DFT results

## hexagonal CuTlSe [P6_3/mmc, no. 194]
WC results
remark: doubtful: differences from other cells or methods may come from unequal k-meshes, smearings or other settings
C44: 19.20 GPa

## rhombohedral Zr4C2NO [R-3m, no. 166]
SevenNet-l3i5 (machine-learned potential) results
C44: 87.78 GPa
ν_VRH: 0.307
speed of sound (longitudinal, polycrystalline): 7.096 km s⁻¹
shear sound speed (polycrystalline): 3.746 km s⁻¹
Debye temperature from elastic constants: 531.7 K

## hexagonal Ru5Cr [P-62m, no. 189]
PET-OMat-S (machine-learned potential) results
C44: 150.3 GPa
ν_VRH: 0.261
speed of sound (longitudinal, polycrystalline): 6.472 km s⁻¹
shear sound speed (polycrystalline): 3.682 km s⁻¹
Debye temperature from elastic constants: 512.2 K

## tetragonal Lu4SbSe3 [I4/mmm, no. 139]
MACE-MPA-0 (machine-learned potential) results
C44: 18.33 GPa
ν_VRH: 0.301
speed of sound (longitudinal, polycrystalline): 3.701 km s⁻¹
shear sound speed (polycrystalline): 1.973 km s⁻¹
Debye temperature from elastic constants: 227.8 K

## trigonal Ag3Pt6Rh [P3m1, no. 156]
MACE-MPA-0 (machine-learned potential) results
C44: 23.45 GPa
ν_VRH: 0.382
speed of sound (longitudinal, polycrystalline): 3.785 km s⁻¹
shear sound speed (polycrystalline): 1.652 km s⁻¹
Debye temperature from elastic constants: 219.8 K

## Ta2PdSb3 [P-4m2], on the lattice of Hf2PdSb3
PET-OMat-S (machine-learned potential) results
C44: 45.51 GPa
ν_VRH: 0.281
speed of sound (longitudinal, polycrystalline): 3.710 km s⁻¹
shear sound speed (polycrystalline): 2.048 km s⁻¹
Debye temperature from elastic constants: 241.2 K

## Cu3PS4 [I-42m]
PET-OMat-S (machine-learned potential) results
C44: 53.91 GPa
ν_VRH: 0.307
speed of sound (longitudinal, polycrystalline): 5.609 km s⁻¹
shear sound speed (polycrystalline): 2.962 km s⁻¹
Debye temperature from elastic constants: 379.9 K

## Mg2AgAlSe4 [I-42m]
MACE-MPA-0+D3(BJ) (machine-learned potential) results
C44: 22.41 GPa
ν_VRH: 0.365
speed of sound (longitudinal, polycrystalline): 4.250 km s⁻¹
shear sound speed (polycrystalline): 1.957 km s⁻¹
Debye temperature from elastic constants: 224.2 K

## hexagonal PtLa2Sb2 [P6_3/mmc, no. 194]
SevenNet-l3i5 (machine-learned potential) results
C44: 28.34 GPa
ν_VRH: 0.352
speed of sound (longitudinal, polycrystalline): 3.445 km s⁻¹
shear sound speed (polycrystalline): 1.648 km s⁻¹
Debye temperature from elastic constants: 178.0 K

## UCr4C4 [I4/m]
SevenNet-l3i5 (machine-learned potential) results
C44: 69.25 GPa
ν_VRH: 0.343
speed of sound (longitudinal, polycrystalline): 5.488 km s⁻¹
shear sound speed (polycrystalline): 2.681 km s⁻¹
Debye temperature from elastic constants: 408.1 K

## tetragonal AuRhTa [I4mm, no. 107]
MACE-MPA-0 (machine-learned potential) results
C44: 79.39 GPa
ν_VRH: 0.352

## trigonal AlCo3Mn5Nb3 [P3m1, no. 156]
PET-OMat-S (machine-learned potential) results
C44: 68.29 GPa
ν_VRH: 0.319
speed of sound (longitudinal, polycrystalline): 6.043 km s⁻¹
shear sound speed (polycrystalline): 3.119 km s⁻¹
Debye temperature from elastic constants: 444.6 K

## tetragonal YSb2O4Cl [P4/mmm, no. 123]
MACE-MPA-0 (machine-learned potential) results
C44: 20.01 GPa
ν_VRH: 0.295
speed of sound (longitudinal, polycrystalline): 4.840 km s⁻¹
shear sound speed (polycrystalline): 2.612 km s⁻¹
Debye temperature from elastic constants: 346.1 K

## hexagonal ZnFe3Ge2 [P6/mmm, no. 191]
PET-OMat-S (machine-learned potential) results
C44: 53.12 GPa
ν_VRH: 0.256
speed of sound (longitudinal, polycrystalline): 5.508 km s⁻¹
shear sound speed (polycrystalline): 3.156 km s⁻¹
Debye temperature from elastic constants: 427.3 K

## tetragonal NiPt5Fe4 [P4/mmm, no. 123]
PET-OMat-S (machine-learned potential) results
C44: 105.2 GPa
ν_VRH: 0.298
speed of sound (longitudinal, polycrystalline): 4.424 km s⁻¹
shear sound speed (polycrystalline): 2.373 km s⁻¹
Debye temperature from elastic constants: 328.6 K

## CrMn2Al5 [I4/mmm]
SevenNet-l3i5 (machine-learned potential) results
C44: 52.21 GPa
ν_VRH: 0.325
speed of sound (longitudinal, polycrystalline): 6.244 km s⁻¹
shear sound speed (polycrystalline): 3.179 km s⁻¹
Debye temperature from elastic constants: 442.2 K

## trigonal V2MoBaO8 [P-3m1, no. 164]
r2SCAN results
C44: 24.71 GPa
maximum spin magnetic moment on a single atom: 1.377 Bohr magnetons
ν_VRH: 0.328
speed of sound (longitudinal, polycrystalline): 5.169 km s⁻¹
shear sound speed (polycrystalline): 2.615 km s⁻¹
Debye temperature from elastic constants: 346.6 K

## Ti4PbSiN2 [P-6m2], on the lattice of Ti4SnSiN2
PET-OMat-S (machine-learned potential) results
C44: 96.73 GPa
ν_VRH: 0.289
speed of sound (longitudinal, polycrystalline): 6.308 km s⁻¹
shear sound speed (polycrystalline): 3.435 km s⁻¹
Debye temperature from elastic constants: 479.7 K

## tetragonal In3AuP2Te2 [P-4m2, no. 115]
PBEsol results
C44: 27.37 GPa
ν_VRH: 0.342
speed of sound (longitudinal, polycrystalline): 3.698 km s⁻¹
shear sound speed (polycrystalline): 1.811 km s⁻¹
Debye temperature from elastic constants: 197.4 K

## tetragonal Bi4Hf5 [I4/m, no. 87]
MACE-MPA-0 (machine-learned potential) results
C44: 38.00 GPa
ν_VRH: 0.275
speed of sound (longitudinal, polycrystalline): 2.677 km s⁻¹
shear sound speed (polycrystalline): 1.492 km s⁻¹
Debye temperature from elastic constants: 166.8 K

## trigonal ordered Cs1.5Rb0.5KP [P3m1, no. 156]
PET-MAD-S 1.6 (machine-learned potential) results
C44: 6.66 GPa
ν_VRH: 0.293
speed of sound (longitudinal, polycrystalline): 2.695 km s⁻¹
shear sound speed (polycrystalline): 1.458 km s⁻¹
Debye temperature from elastic constants: 140.3 K

## cubic ordered Sn0.5Si2.5N4 [F-43m, no. 216]
PBEsol results
C44: 257.9 GPa
ν_VRH: 0.225
hardness (Vickers, empirical estimate): 27.99 GPa
speed of sound (longitudinal, polycrystalline): 10.38 km s⁻¹
shear sound speed (polycrystalline): 6.184 km s⁻¹
Debye temperature from elastic constants: 976.8 K

## Pt4Al [I4/m]
EAM (force field) results
C44: 75.15 GPa
ν_VRH: 0.389
speed of sound (longitudinal, polycrystalline): 4.327 km s⁻¹
shear sound speed (polycrystalline): 1.847 km s⁻¹
Debye temperature from elastic constants: 252.0 K

## cubic Pt12MnTi3 [Im-3m, no. 229], with the lattice vectors of MnCr3Pt12
r2SCAN results
C44: 148.8 GPa
maximum spin magnetic moment on a single atom: 4.301 Bohr magnetons
ν_VRH: 0.310
speed of sound (longitudinal, polycrystalline): 4.890 km s⁻¹
shear sound speed (polycrystalline): 2.566 km s⁻¹
Debye temperature from elastic constants: 347.9 K

## TiCoBi [F-43m]
LDA results
C44: 51.99 GPa
ν_VRH: 0.313
speed of sound (longitudinal, polycrystalline): 4.796 km s⁻¹
shear sound speed (polycrystalline): 2.502 km s⁻¹
Debye temperature from elastic constants: 324.1 K

## hexagonal Ag2BaSi [P6_3/mmc, no. 194]
PET-MAD-S 1.6 (machine-learned potential) results
C44: 15.29 GPa
ν_VRH: 0.306
speed of sound (longitudinal, polycrystalline): 3.438 km s⁻¹
shear sound speed (polycrystalline): 1.819 km s⁻¹
Debye temperature from elastic constants: 205.6 K

## tetragonal Pd4TaW [P4/mmm, no. 123]
PET-OMat-S (machine-learned potential) results
C44: 99.07 GPa
ν_VRH: 0.329
speed of sound (longitudinal, polycrystalline): 4.519 km s⁻¹
shear sound speed (polycrystalline): 2.282 km s⁻¹
Debye temperature from elastic constants: 304.1 K

## rhombohedral Bi2CuFeO6 [R3, no. 146]
PET-OMat-S (machine-learned potential) results
remark: not the ground state
C44: 49.84 GPa
ν_VRH: 0.292
speed of sound (longitudinal, polycrystalline): 4.532 km s⁻¹
shear sound speed (polycrystalline): 2.456 km s⁻¹
Debye temperature from elastic constants: 351.8 K

## rhombohedral ZrMg2GeO6 [R3, no. 146]
MACE-MPA-0 (machine-learned potential) results
C44: 90.30 GPa
ν_VRH: 0.273
speed of sound (longitudinal, polycrystalline): 7.873 km s⁻¹
shear sound speed (polycrystalline): 4.401 km s⁻¹
Debye temperature from elastic constants: 656.6 K

## VCo5Al2 [R-3m]
MACE-MPA-0 (machine-learned potential) results
C44: 59.32 GPa
ν_VRH: 0.352
speed of sound (longitudinal, polycrystalline): 6.454 km s⁻¹
shear sound speed (polycrystalline): 3.081 km s⁻¹
Debye temperature from elastic constants: 455.4 K

## hexagonal Zr5HfO6 [P-62m, no. 189]
PBEsol results
C44: 141.5 GPa
ν_VRH: 0.254
speed of sound (longitudinal, polycrystalline): 6.914 km s⁻¹
shear sound speed (polycrystalline): 3.971 km s⁻¹
Debye temperature from elastic constants: 565.1 K

## tetragonal CaRb2Cl2Br2 [I4/mmm, no. 139]
SevenNet-l3i5 (machine-learned potential) results
C44: 5.06 GPa
ν_VRH: 0.298
speed of sound (longitudinal, polycrystalline): 3.107 km s⁻¹
shear sound speed (polycrystalline): 1.667 km s⁻¹
Debye temperature from elastic constants: 166.9 K